DFT results

PaIr3 (Pm-3m); DFT-r2SCAN; electrical resistivity of a square nanowire 8 nm wide at 300 K (r2SCAN) 18.0 uOhm cm
Pd₄RhScH₄ (Cmmm); DFT-r2SCAN; electrical resistivity of a square nanowire 8 nm wide at 300 K (r2SCAN) 64.2 uOhm cm
LaReSi (P4/nmm); DFT-r2SCAN; electrical resistivity of a square nanowire 8 nm wide at 300 K (r2SCAN) 71.0 uOhm cm
Cd₂MgLu (Fm-3m); DFT-r2SCAN; electrical resistivity of a square nanowire 8 nm wide at 300 K (r2SCAN) 20.1 uOhm cm
Pd₃Ni₃Ge₂As (P-62m); DFT-r2SCAN; electrical resistivity of a square nanowire 8 nm wide at 300 K (r2SCAN) 33.9 uOhm cm
CuSrK₂ (R-3m); DFT-r2SCAN; electrical resistivity of a square nanowire 8 nm wide at 300 K (r2SCAN) 25.3 uOhm cm
Li3MgPb4 (Im-3m); DFT-r2SCAN; electrical resistivity of a square nanowire 8 nm wide at 300 K (r2SCAN) 23.7 uOhm cm
Sc2NS (P63/mmc); DFT-r2SCAN; electrical resistivity of a square nanowire 8 nm wide at 300 K (r2SCAN) 28.2 uOhm cm